DFT results

| Compound | Space group | Method | Atomic volume [Å3/atom] |
|---|---|---|---|
| monoclinic GaInP2 | Cm | r²SCAN+D4 | 22.7 |